Simulation summary

| Compound | Case | Functional | Remark | Result |
|---|---|---|---|---|
| amorphous InGaZnO4 (cooled at 3 K/ps) | Ga atom (bonded to 4 O; 2.40 Å from the defect) at interstitial H (charge +1; as a hydroxyl; nearest metals Ga at 2.4 Å, In at 2.6 Å, Zn at 2.7 Å, Zn at 2.7 Å and Ga at 2.9 Å) | HSE06 on r²SCAN geometries | such values missed their lab check; a learned potential made the glass; the sign means little, as η is near 1 | nuclear quadrupole coupling constant C_Q of ⁷¹Ga -18.9 MHz |
| Ga$_2$O$_3$ with an amorphous structure | Ga atom (bonded to 4 O; 3.52 Å from the defect) at an O vacancy holding one H (charge +1; as H on metal; the missing O was bonded to 3 Ga; nearest metals Ga at 1.7 Å, Ga at 1.9 Å, Ga at 2.5 Å, Ga at 3.1 Å and Ga at 3.5 Å) | r2SCAN meta-GGA | such values missed their lab check; a learned potential made the glass | nuclear quadrupole coupling constant C_Q of ⁷¹Ga 34.8 MHz; EFG asymmetry parameter η 0.28 |
| amorphous In-Ga-Zn-O (In:Ga:Zn = 1:2:1) | Ga atom (bonded to 4 O; 3.46 Å from the defect) at an O vacancy holding two H (charge 0; as two H on metals; the missing O was bonded to 1 In, 2 Ga and 1 Zn; nearest metals Ga at 1.8 Å, Ga at 2.1 Å, In at 2.1 Å, Zn at 2.6 Å and Zn at 3.6 Å) | r2SCAN meta-GGA | such values missed their lab check; a learned potential made the glass | nuclear quadrupole coupling constant C_Q of ⁷¹Ga -22.9 MHz; EFG asymmetry parameter η 0.79 |
| amorphous Ga-Zn oxide (Ga:Zn = 5:1) | Ga atom (bonded to 4 O; 3.45 Å from the defect) at an O vacancy (charge +2; the missing O was bonded to 3 Ga and 1 Zn; nearest metals Ga at 1.9 Å, Zn at 2.4 Å, Ga at 2.4 Å, Ga at 2.5 Å and Ga at 3.2 Å) | HSE06 on r²SCAN geometries | such values missed their lab check; a learned potential made the glass | nuclear quadrupole coupling constant C_Q of ⁷¹Ga 13.7 MHz |
| amorphous indium-gallium oxide (1:2 In:Ga) | Ga atom (bonded to 4 O; 3.57 Å from the defect) at an O vacancy holding one H (charge -1; as H on metal; the missing O was bonded to 1 In and 3 Ga; nearest metals In at 2.0 Å, Ga at 2.1 Å, Ga at 2.2 Å, Ga at 2.4 Å and Ga at 3.2 Å) | LAK on r²SCAN geometries | such values missed their lab check; a learned potential made the glass; metals trap two of the electrons, and in HSE06 such forms are almost never as stable as charge +1 | nuclear quadrupole coupling constant C_Q of ⁷¹Ga 16.9 MHz |
| amorphous In-Ga-Zn oxide (In:Ga:Zn = 1:3:2) | Ga atom (bonded to 4 O; 2.73 Å from the defect) at interstitial H (charge +1; as a hydroxyl; nearest metals Ga at 2.4 Å, Ga at 2.5 Å, Ga at 2.5 Å, Ga at 2.7 Å and In at 3.2 Å) | HSE06 on r²SCAN geometries | such values missed their lab check; a learned potential made the glass | nuclear quadrupole coupling constant C_Q of ⁷¹Ga 19.0 MHz |
| amorphous gallium-zinc oxide (2:1 Ga:Zn) | Ga atom (bonded to 5 O at 1.91 to 1.99 Å), defect-free quenched configuration #2 | r²SCAN with semicore states | such values missed their lab check; a learned potential made the glass; the sign means little, as η is near 1 | nuclear quadrupole coupling constant C_Q of ⁷¹Ga -10.8 MHz |
| amorphous In-Ga-Zn-O (In:Ga:Zn = 2:3:1) | Ga atom (bonded to 4 O; 3.98 Å from the defect) at interstitial H (charge -1; as H on metal; nearest metals Ga at 1.8 Å, In at 2.0 Å, Ga at 2.8 Å, Ga at 3.0 Å and Ga at 3.2 Å) | r2SCAN meta-GGA | such values missed their lab check; a learned potential made the glass; usually not the lowest form at this charge | nuclear quadrupole coupling constant C_Q of ⁷¹Ga -28.4 MHz; EFG asymmetry parameter η 0.76 |
| amorphous indium-gallium oxide (1:1 In:Ga) | Ga atom (bonded to 4 O; 3.57 Å from the defect) at an O vacancy (charge +2; the missing O was bonded to 2 In and 1 Ga; nearest metals In at 2.1 Å, In at 2.7 Å, Ga at 3.0 Å, Ga at 3.1 Å and Ga at 3.2 Å) | r2SCAN meta-GGA | such values missed their lab check; a learned potential made the glass; includes a lasting rearrangement of the glass | nuclear quadrupole coupling constant C_Q of ⁷¹Ga -16.7 MHz; EFG asymmetry parameter η 0.73 |
| amorphous In-Ga-Zn-O (In:Ga:Zn = 1:1:4) | Ga atom (bonded to 4 O at 1.81 to 1.88 Å), defect-free quenched configuration #1 | HSE06 on r²SCAN geometries | such values missed their lab check; a learned potential made the glass | nuclear quadrupole coupling constant C_Q of ⁷¹Ga -8.5 MHz |
| amorphous indium-gallium oxide (3:1 In:Ga) | Ga atom (with a share of the trapped electrons; neighbours O at 1.85, 1.93 and 1.94 Å; nearest metal In at 2.71 Å; 1.51 Å from the defect) at an O vacancy (charge 0; the missing O was bonded to 1 In and 2 Ga; nearest metals Ga at 1.5 Å, In at 1.9 Å, Ga at 2.4 Å, Ga at 2.7 Å and Ga at 3.5 Å) | HSE06 on r²SCAN geometries | such values missed their lab check; a learned potential made the glass | nuclear quadrupole coupling constant C_Q of ⁷¹Ga 19.1 MHz; EFG asymmetry parameter η 0.40 |
| amorphous In-Ga oxide (In:Ga = 2:1) | Ga atom (bonded to 4 O; 3.36 Å from the defect) at an O vacancy holding one H (charge +1; as H on metal; the missing O was bonded to 1 In and 2 Ga; nearest metals Ga at 2.1 Å, Ga at 2.5 Å, In at 3.1 Å, Ga at 3.2 Å and Ga at 3.6 Å) | HSE06 on r²SCAN geometries | such values missed their lab check; a learned potential made the glass; the sign means little, as η is near 1 | nuclear quadrupole coupling constant C_Q of ⁷¹Ga 17.8 MHz |
| amorphous indium-gallium oxide (1:5 In:Ga) | Ga atom (with a share of the trapped electrons; neighbours O at 1.88, 1.94, 1.95 and 1.99 Å; nearest metal Ga at 2.81 Å; 2.07 Å from the defect) at an O vacancy holding one H (charge -1; as H on metal; the missing O was bonded to 1 In and 3 Ga; nearest metals Ga at 1.5 Å, Ga at 2.1 Å, Ga at 2.1 Å, In at 2.3 Å and In at 3.5 Å) | LAK on r²SCAN geometries | such values missed their lab check; a learned potential made the glass; metals trap two of the electrons, and in HSE06 such forms are almost never as stable as charge +1 | nuclear quadrupole coupling constant C_Q of ⁷¹Ga 6.3 MHz; EFG asymmetry parameter η 0.83 |
| amorphous In-Ga-Zn-O (In:Ga:Zn = 2:1:1) | Ga atom (bonded to 4 O at 1.84 to 1.89 Å), defect-free quenched configuration #6 | r²SCAN with semicore states | such values missed their lab check; a learned potential made the glass | nuclear quadrupole coupling constant C_Q of ⁷¹Ga -13.3 MHz |
| amorphous In-Ga-Zn-O (In:Ga:Zn = 4:2:3) | Ga atom (bonded to 5 O; 3.98 Å from the defect) at an O vacancy holding two H (charge +2; as one H on metal and a hydroxyl; the missing O was bonded to 3 In; nearest metals In at 2.0 Å, In at 2.2 Å, In at 2.2 Å, Ga at 3.0 Å and Zn at 3.1 Å) | LAK on r²SCAN geometries | such values missed their lab check; a learned potential made the glass | nuclear quadrupole coupling constant C_Q of ⁷¹Ga 15.5 MHz |
| amorphous In-Ga-Zn oxide (In:Ga:Zn = 2:2:1) | Ga atom (bonded to 4 O; 2.73 Å from the defect) at interstitial H (charge +1; as a hydroxyl; nearest metals In at 2.6 Å, Ga at 2.6 Å, In at 2.7 Å, Ga at 2.7 Å and Ga at 3.0 Å) | HSE06 on r²SCAN geometries | such values missed their lab check; a learned potential made the glass | nuclear quadrupole coupling constant C_Q of ⁷¹Ga -13.1 MHz |
| amorphous In-Ga-Zn-O (In:Ga:Zn = 1:1:2) | Ga atom (bonded to 4 O; 3.68 Å from the defect) at interstitial H (charge -1; as a hydroxyl; nearest metals Zn at 2.3 Å, Zn at 2.4 Å, In at 2.5 Å, Zn at 2.8 Å and Zn at 3.1 Å) | HSE06 on r²SCAN geometries | such values missed their lab check; a learned potential made the glass; metals trap two of the electrons, and in HSE06 such forms are almost never as stable as charge +1 | nuclear quadrupole coupling constant C_Q of ⁷¹Ga 19.2 MHz |
| amorphous gallium-zinc oxide (1:1 Ga:Zn) | Ga atom (bonded to 4 O; 2.42 Å from the defect) at interstitial H (charge -1; as a hydroxyl; nearest metals Ga at 2.2 Å, Ga at 2.4 Å, Zn at 2.4 Å, Zn at 2.6 Å and Zn at 2.7 Å) | HSE06 on r²SCAN geometries | such values missed their lab check; a learned potential made the glass; metals trap two of the electrons, and in HSE06 such forms are almost never as stable as charge +1; includes a lasting rearrangement of the glass | nuclear quadrupole coupling constant C_Q of ⁷¹Ga 18.8 MHz |
| amorphous In-Ga-Zn-O (In:Ga:Zn = 2:1:2) | Ga atom (bonded to 5 O at 1.81 to 2.13 Å), defect-free quenched configuration #2 | LAK on r²SCAN geometries | such values missed their lab check; a learned potential made the glass | nuclear quadrupole coupling constant C_Q of ⁷¹Ga 24.3 MHz |
| amorphous In-Ga-Zn-O (In:Ga:Zn = 1:4:1) | Ga atom (bonded to 4 O; 3.34 Å from the defect) at an O vacancy (charge +2; the missing O was bonded to 1 In and 2 Ga; nearest metals Ga at 2.4 Å, In at 2.5 Å, Ga at 2.9 Å, Ga at 2.9 Å and Ga at 3.3 Å) | r2SCAN meta-GGA | such values missed their lab check; a learned potential made the glass; the sign means little, as η is near 1 | nuclear quadrupole coupling constant C_Q of ⁷¹Ga -18.1 MHz; EFG asymmetry parameter η 0.98 |
| amorphous In-Ga-Zn-O (In:Ga:Zn = 4:1:1) | Ga atom (bonded to 4 O; 2.37 Å from the defect) at interstitial H (charge -1; as a hydroxyl; nearest metals Ga at 2.4 Å, In at 2.6 Å, In at 2.7 Å, In at 2.8 Å and In at 3.2 Å) | HSE06 on r²SCAN geometries | such values missed their lab check; a learned potential made the glass; metals trap two of the electrons, and in HSE06 such forms are almost never as stable as charge +1; includes a lasting rearrangement of the glass; the sign means little, as η is near 1 | nuclear quadrupole coupling constant C_Q of ⁷¹Ga -18.8 MHz |
| amorphous In-Ga-Zn-O (In:Ga:Zn = 3:2:1) | Ga atom (bonded to 4 O; 3.65 Å from the defect) at an O vacancy holding two H (charge +2; as one H on metal and a hydroxyl; the missing O was bonded to 2 In, 1 Ga and 1 Zn; nearest metals Ga at 1.9 Å, Zn at 2.4 Å, In at 2.7 Å, In at 3.0 Å and In at 3.7 Å) | HSE06 on r²SCAN geometries | such values missed their lab check; a learned potential made the glass | nuclear quadrupole coupling constant C_Q of ⁷¹Ga -15.7 MHz |